Calculated properties

- orthorhombic ScCoMnGe₂ (#22): DFT-r2SCAN density of states within about 0.4 eV of the Fermi level 0.579 states/eV per atom, spin polarisation near the Fermi level 10.46 %, highest zone-centre vibration of the computed cell 316.1 cm⁻¹, largest spin moment on one atom 3.255 μB
- cubic CoNi₇ (#225): DFT-PBEsol lowest optical phonon at the zone centre (negative if imaginary) 148.5 cm⁻¹
- SnSi4 (C2/m): evGW0@r2SCAN calculated band gap 0.66 eV
- trigonal HgSiPH (#156): MS2 calculated band gap 0.88 eV
- Ca2RhAuN (P4/mmm): PET-OMat-S (machine-learned potential) (remark: without LO-TO splitting) highest zone-center phonon frequency 780 cm-1
- monoclinic Ti₄AlSn (#12): PET-OMAD-S (machine-learned potential) lowest optical phonon at the zone centre (negative if imaginary) 125.0 cm⁻¹
- CaCu2InS4 (I-42m): BEEF-vdW density of states within about 0.2 eV of the Fermi level 0.308 states/eV per atom
- orthorhombic TaSiC₂ (#31): SG4 formation energy 0.09 eV/atom
- orthorhombic Ca₂MnO₃ (#71): PET-OMat-S (machine-learned potential) volume 13.1 Å³/atom
- Mg2B (P-3m1): DFT-r2SCAN lowest optical phonon at the zone centre (negative if imaginary) 78.82 cm⁻¹
- zinc-blende BP (F-43m): BLYP mean electronic relative permittivity 8.762, long-wavelength refractive index (mean over directions) 2.960, birefringence (extraordinary less ordinary index) 0.000; vs expt.: electronic permittivity = 7.8 (300 K), refractive index = 3
- Nb3Mo2WB6 (C2): DFT-r2SCAN formation energy -0.68 eV/atom
- orthorhombic AlIn₂N₃ (#44): DFT-HSE06 calculated band gap 1.61 eV
- CsRbMg2Sb2 (P4mm): DFT (LDA) volume 33.1 Å³/atom
- tetragonal YScInN₃ (#107): DFT-r2SCAN calculated band gap 1.07 eV
- orthorhombic Pb₂Sn₂Se₂STe (#47): DFT-PBEsol calculated band gap 0.00 eV
- tetragonal Ir₃ZnGa₂ (#123): DFT-HSE06 volume 13.7 Å³/atom
- orthorhombic BaSrO₄ (#65): DFT-PBEsol lowest optical phonon at the zone centre (negative if imaginary) -128.8 cm⁻¹, mean electronic relative permittivity 3.531, long-wavelength refractive index (mean over directions) 1.879
- tetragonal Ga₄BAs₅ (#119), +1% uniaxial strain along [100]: DFT-r2SCAN volume 20.9 Å³/atom
- trigonal Ni₂Li (#164): DFT-PBEsol (remark: doubtful) net magnetic moment 0.25 μB/atom
- tetragonal Nb₃VMo₄ (#123): DFT-PBEsol bulk modulus 234 GPa
- orthorhombic La₄Ga₂Al₄SnGe (#44): HISS volume 24.7 Å³/atom
- tetragonal Ba₂TiS₂Te₂ (#139): DFT-r2SCAN formation energy -1.87 eV/atom
- triclinic Ge₃Se₄O₂ (#1), -2.4% biaxial strain in the (010) plane: DFT-r2SCAN static dielectric constant 10.6
- Cd3In2GaAs3S3 (Cm): MACE-MPA-0 (machine-learned potential) (remark: without LO-TO splitting) highest zone-center phonon frequency 266 cm-1
- rhombohedral Sn₅S₂Se₂Te (#160), -2.4% biaxial strain in the (10-10) plane: DFT-r2SCAN lattice constant c 52.37 Å
- L12-ordered Au₃Cu: EAM (force field) (remark: without LO-TO splitting) highest zone-center phonon frequency 155 cm-1
- triclinic BeCd₂Hg₂Te₅ (#1): mBEEF formation energy -0.40 eV/atom
- hexagonal HfZrAl (#194): DFT-HSE06 volume 20.2 Å³/atom
- rhombohedral Cd₄SnTe₅ (#166), on the lattice of Pb4SnTe5: SOGGA density of states within about 0.2 eV of the Fermi level 0.239 states/eV per atom
- tetragonal Ag₃In (#139): r2SCAN+rVV10 resistivity times mean free path, ρλ (in the basal plane) 9.012 10⁻¹⁶ Ω m², resistivity times mean free path, ρλ (along c) 8.834 10⁻¹⁶ Ω m²
- orthorhombic Sc₂HfN₂ (#71): DFT-r2SCAN formation energy -1.68 eV/atom